Calculated properties

| compound | system | theory | remark | result |
|---|---|---|---|---|
| reaction of AlH(CH3)2 with PH3 to form AlH(CH3)(PH2) and CH4 in the gas phase | - | r2SCAN-D4//ωB97X-D3(BJ) | the same calculation in ωB97M-V missed its lab check on activation energies | activation enthalpy at 298 K (from separated reactants, singlet path) 55.9 kJ/mol |
| the gas-phase ligand exchange ZrF4 + SiH(CH3)3 → ZrHF3 + SiF(CH3)3 | - | ωB97M-V//ωB97X-D3(BJ) | not checked against measurements | activation enthalpy at 298 K (from separated reactants, singlet path) 77.2 kJ/mol |
| gas-phase protolysis Ru(CH2CHCH2)2(cod) + HCOOH → Ru(CH2CHCH2)(HCOO)(cod) + CH3CHCH2 | cod: 1,5-cyclooctadiene | r2SCAN-D4//ωB97X-D3(BJ) | the same calculation in ωB97M-V missed its lab check on activation energies; part of the path wasn't followed, so the barrier may be higher; a far lower saddle may exist | activation enthalpy at 298 K (from separated reactants, singlet path) 26.4 kJ/mol |
| gas-phase ligand-exchange reaction RhCl3 + SiH2Cl2 → RhHCl2 + SiHCl3 | - | ωB97M-V//ωB97X-D3(BJ) | not checked against measurements; a ground state's spin is unsure | activation enthalpy at 298 K (from separated reactants, singlet path) -71.3 kJ/mol |
| gas-phase abstraction Cu(hfac)(cod) + OH → Cu(cyclo[CH2CH2CHCHCH2CHCHCH])(hfac) + H2O | cod: 1,5-cyclooctadiene, hfac: hexafluoroacetylacetonate | PW6B95-D3(BJ)//ωB97X-D3(BJ) | the same calculation in ωB97M-V missed its lab check on activation energies | activation enthalpy at 298 K (from separated reactants, doublet path) -63.3 kJ/mol |
| the gas-phase abstraction Ir(EtCp)(CO)2 + H → Ir(cyclo[C(CHCH3)CHCHCHCH])(CO)2 + H2 | - | ωB97M-V//ωB97X-D3(BJ) | this method missed its lab check on activation energies | activation enthalpy at 298 K (from separated reactants, doublet path) 23.9 kJ/mol |
| the gas-phase silylation Mo(CH2CHCH2)Cp(CO)2 + Si2Cl6 → Mo(SiCl3)Cp(CO)2 + SiCl3CH2CHCH2 | - | PBE0-D3(BJ)//ωB97X-D3(BJ) | not checked against measurements | activation enthalpy at 298 K (from separated reactants, singlet path) 170.5 kJ/mol |
| reaction of SiCl(CH3)2(OCH3) with CH3OH to form SiCl(CH3)(OCH3)2 and CH4 in the gas phase | - | CCSD(T)//ωB97X-D3(BJ) | the same calculation in ωB97M-V missed its lab check on activation energies | activation enthalpy at 298 K (from separated reactants, singlet path) 157.9 kJ/mol |
| reaction of SiHClI2 with HCl to form SiCl2I2 and H2 in the gas phase | - | PBE0-D3(BJ)//ωB97X-D3(BJ) | the same calculation in ωB97M-V missed its lab check on activation energies | activation enthalpy at 298 K (from separated reactants, singlet path) 153.7 kJ/mol |
| reaction of SiH2Cl2 with PH3 to form PH2SiHCl2 and H2 in the gas phase | - | ωB97M-V//ωB97X-D3(BJ) | this method missed its lab check on activation energies | activation enthalpy at 298 K (from separated reactants, singlet path) 233.0 kJ/mol |
| gas-phase oxygen transfer Ir(Me-amd)(CO) + N2O → IrO(Me-amd)(CO) + N2 | Me-amd: N,N'-dimethylacetamidinate | PBE0-D3(BJ)//ωB97X-D3(BJ) | the same calculation in ωB97M-V missed its lab check on activation energies; strong spin-orbit coupling is left out; a far lower saddle may exist | activation enthalpy at 298 K (from separated reactants, triplet path) 48.9 kJ/mol |
| reaction of RuF5 with CH3OH to form Ru(CH3O)F4 and HF in the gas phase | - | PW6B95-D3(BJ)//ωB97X-D3(BJ) | the same calculation in ωB97M-V missed its lab check on activation energies; the saddle lies below the separated products | activation enthalpy at 298 K (from separated reactants, quartet path) -86.4 kJ/mol |
| reaction of Zn(C2H5)2 with H2O2 to form Zn(C2H5)(OOH) and C2H6 in the gas phase | - | r2SCAN-D4//ωB97X-D3(BJ) | the same calculation in ωB97M-V missed its lab check on activation energies | activation enthalpy at 298 K (from separated reactants, singlet path) 30.7 kJ/mol |
| gas-phase protolysis Cu(dmap)2 + CH3OH → Cu(CH3O)(dmap) + Hdmap | Hdmap: 1-dimethylamino-2-propanol, dmap: 1-dimethylamino-2-propoxide | r2SCAN-D4//ωB97X-D3(BJ) | the same calculation in ωB97M-V missed its lab check on activation energies; the saddle lies below the separated products | activation enthalpy at 298 K (from separated reactants, doublet path) -11.0 kJ/mol |
| reaction of TaBr3I2 with HI to form TaBr2I3 and HBr in the gas phase | - | PBE0-D3(BJ)//ωB97X-D3(BJ) | the same calculation in ωB97M-V missed its lab check on activation energies; the saddle lies below the separated products | activation enthalpy at 298 K (from separated reactants, singlet path) 8.0 kJ/mol |
| reaction of SiCl4 with CH3SH to form SiCl3SCH3 and HCl in the gas phase | - | PBE0-D3(BJ)//ωB97X-D3(BJ) | the same calculation in ωB97M-V missed its lab check on activation energies | activation enthalpy at 298 K (from separated reactants, singlet path) 107.2 kJ/mol |
| gas-phase ligand exchange Ru(acac)2(CO)2 + SiH2I2 → Ru(acac)I(CO)2 + SiH2IOC(CH3)(CHC(CH3)(O)) | acac: acetylacetonate | ωB97M-V//ωB97X-D3(BJ) (ωB97X-V for some structures) | not checked against measurements | activation enthalpy at 298 K (from separated reactants, singlet path) 55.9 kJ/mol |
| reaction of Ru(OH)Cl3 with H2O to form Ru(OH)2Cl2 and HCl in the gas phase | - | CCSD(T)//ωB97X-D3(BJ) | the same calculation in ωB97M-V missed its lab check on activation energies; the saddle lies below the separated products; its basis overbinds saddles with such heavy atoms, so the barrier is probably too low | activation enthalpy at 298 K (from separated reactants, singlet path) -0.7 kJ/mol |
| the gas-phase protolysis BCl2CH3 + HCl → BCl3 + CH4 | - | ωB97M-V//ωB97X-D3(BJ) | this method missed its lab check on activation energies | activation enthalpy at 298 K (from separated reactants, singlet path) 129.0 kJ/mol |
| protolytic ligand substitution of TaBr5(g) with HN(CH3)2(g) that produces Ta(N(CH3)2)Br4(g) and releases HBr(g) | - | PW6B95-D3(BJ)//ωB97X-D3(BJ) | the same calculation in ωB97M-V missed its lab check on activation energies; part of the path wasn't followed, so the barrier may be higher | activation enthalpy at 298 K (from separated reactants, singlet path) 35.4 kJ/mol |
| protolytic ligand substitution of MoF5(g) with CH3CH(CH3)OH(g) that produces Mo(CH3CH(CH3)O)F4(g) and releases HF(g) | - | ωB97M-V//ωB97X-D3(BJ) | this method missed its lab check on activation energies | activation enthalpy at 298 K (from separated reactants, doublet path) -30.3 kJ/mol |